Within binary-encounter-Bethe (BEB) theory on Hartree-Fock orbitals with an ωB97M-V threshold, gaseous BCl2(O2CH) (name: dichloro(formato)borane) (remark: not checked against measurements) is found to have a total electron-impact ionization cross section at 12 eV of 0.0511 Å², a total electron-impact ionization cross section at 15 eV of 0.763 Å², a total electron-impact ionization cross section at 20 eV of 2.95 Å², a total electron-impact ionization cross section at 30 eV of 6.65 Å², a total electron-impact ionization cross section at 50 eV of 10.2 Å² and a total electron-impact ionization cross section at 70 eV of 11.2 Å². gaseous Sn(GeH3)Cl3 (name: trichloro(germyl)tin) was studied in binary-encounter-Bethe (BEB) theory on Hartree-Fock orbitals with an ωB97M-V threshold (remark: not checked against measurements), where its total electron-impact ionization cross section at 12 eV equals 0.227 Å², its total electron-impact ionization cross section at 15 eV equals 2.00 Å², its total electron-impact ionization cross section at 20 eV equals 6.38 Å², its total electron-impact ionization cross section at 30 eV equals 12.0 Å², its total electron-impact ionization cross section at 50 eV equals 16.1 Å² and its total electron-impact ionization cross section at 70 eV equals 16.6 Å². gaseous ZrMeCl3 (name: trichloro(methyl)zirconium) was studied in binary-encounter-Bethe (BEB) theory on Hartree-Fock orbitals with an ωB97M-V threshold (remark: not checked against measurements; Hartree-Fock's electronic state may differ from DFT's), where its total electron-impact ionization cross section at 12 eV equals 0.160 Å², its total electron-impact ionization cross section at 15 eV equals 1.48 Å², its total electron-impact ionization cross section at 20 eV equals 5.48 Å², its total electron-impact ionization cross section at 30 eV equals 10.6 Å², its total electron-impact ionization cross section at 50 eV equals 14.7 Å² and its total electron-impact ionization cross section at 70 eV equals 15.5 Å². Within binary-encounter-Bethe (BEB) theory on Hartree-Fock orbitals with an ωB97M-V threshold, gaseous InCl2(OH) (name: dichloro(hydroxo)indium) (remark: not checked against measurements) is found to have a total electron-impact ionization cross section at 12 eV of 0.0581 Å², a total electron-impact ionization cross section at 15 eV of 1.19 Å², a total electron-impact ionization cross section at 20 eV of 3.77 Å², a total electron-impact ionization cross section at 30 eV of 7.18 Å², a total electron-impact ionization cross section at 50 eV of 10.3 Å² and a total electron-impact ionization cross section at 70 eV of 11.1 Å². gaseous HfClBr3 (name: tribromochlorohafnium) was studied in binary-encounter-Bethe (BEB) theory on Hartree-Fock orbitals with an ωB97M-V threshold (remark: not checked against measurements; Hartree-Fock's electronic state may differ from DFT's), where its total electron-impact ionization cross section at 12 eV equals 0.173 Å², its total electron-impact ionization cross section at 15 eV equals 2.48 Å², its total electron-impact ionization cross section at 20 eV equals 7.31 Å², its total electron-impact ionization cross section at 30 eV equals 12.9 Å², its total electron-impact ionization cross section at 50 eV equals 16.9 Å² and its total electron-impact ionization cross section at 70 eV equals 17.5 Å². Within binary-encounter-Bethe (BEB) theory on Hartree-Fock orbitals with an ωB97M-V threshold, gaseous (SiH2O)3 (name: cyclotrisiloxane) (remark: not checked against measurements) is found to have a total electron-impact ionization cross section at 12 eV of 0.136 Å², a total electron-impact ionization cross section at 15 eV of 0.872 Å², a total electron-impact ionization cross section at 20 eV of 3.52 Å², a total electron-impact ionization cross section at 30 eV of 8.07 Å², a total electron-impact ionization cross section at 50 eV of 12.0 Å² and a total electron-impact ionization cross section at 70 eV of 13.0 Å². gaseous GaMe2F (name: fluorodimethylgallium) was studied in binary-encounter-Bethe (BEB) theory on Hartree-Fock orbitals with an ωB97M-V threshold (remark: not checked against measurements), where its total electron-impact ionization cross section at 12 eV equals 0.189 Å², its total electron-impact ionization cross section at 15 eV equals 0.615 Å², its total electron-impact ionization cross section at 20 eV equals 2.56 Å², its total electron-impact ionization cross section at 30 eV equals 5.54 Å², its total electron-impact ionization cross section at 50 eV equals 8.33 Å² and its total electron-impact ionization cross section at 70 eV equals 9.17 Å². Within binary-encounter-Bethe (BEB) theory on Hartree-Fock orbitals with an ωB97M-V threshold, gaseous GaCl(OH)2 (name: chlorodihydroxogallium) (remark: not checked against measurements) is found to have a total electron-impact ionization cross section at 12 eV of 0.00726 Å², a total electron-impact ionization cross section at 15 eV of 0.600 Å², a total electron-impact ionization cross section at 20 eV of 2.40 Å², a total electron-impact ionization cross section at 30 eV of 5.16 Å², a total electron-impact ionization cross section at 50 eV of 7.75 Å² and a total electron-impact ionization cross section at 70 eV of 8.59 Å².